Simulation summary

Q: What does r2SCAN give for the Cl_S defect in monoclinic ZnSc4S2 (P21/m) (1/8 substitution)?
A: The substitution energy E_sub is 1.45 eV.

Q: What does r2SCAN+D3(BJ) give for Te substituting for Cl (site 2 of 2) in Rb4AuICl2 (P2/m) (1 in 8) (remark: doubtful: it includes the strain energy of another functional's geometry)?
A: The substitution energy E_sub is 3.48 eV.

Q: What does r2SCAN give for tetragonal silver aluminum diselenide (P-4m2)?
A: The bulk modulus B0 is 60 GPa.

Task: estimate the r2SCAN result for K3ScTa2O9 (P-3m1).
Answer: ΔHf -2.67 eV per atom

Task: estimate the TM result for monoclinic ordered VW0.5Mo0.5Si4 (P2/m).
Answer: DOS within ~0.4 eV of EF 0.323 states/eV per atom

Task: estimate the PBEsol result for monoclinic GaPd6Ca2 (C2/m).
Answer: mean atomic volume 17.6 Å^3/atom

Q: What does HSE06 give for the (101) surface of LaTaO4 (I41/a) (9.7 Å film) (remark: doubtful: it includes the strain energy of another functional's geometry)?
A: The surface formation energy is 0.95 J m-2.

Task: estimate the HSE06 result for the V_O^× defect (site 4 of 5) in triclinic H2InPO5 (P-1) (36-site supercell).
Answer: calculated max. energy gap near EF 5.535 eV and calculated energy gap between occupied and unoccupied states 5.535 eV

Task: estimate the vdW-DF-C09 result for N substituting for O (site 6 of 12) in gamma-CuMoO4 (P-1) (1 in 24).
Answer: total magnetic moment per cell 2.974 μ_B and largest atomic spin magnetic moment 0.526 μ_B

Task: estimate the r2SCAN result for tetragonal Sn4CdTe5(110) surface (I4) (film 7.0 angstroms in thickness).
Answer: surface formation energy 0.23 J m-2

Task: estimate the HSE06 result for the P_N defect (site 1 of 2) in orthorhombic calcium silicon nitride (Pna21) (1/16 substitution) (remark: doubtful: it includes the strain energy of another functional's geometry).
Answer: substitution energy E_sub 2.29 eV

Task: estimate the vdW-DF3-opt2 result for trigonal Zn4Pd2Pt3 (P-3m1) (remark: doubtful: it includes the strain energy of another functional's geometry).
Answer: ΔHf -0.49 eV per atom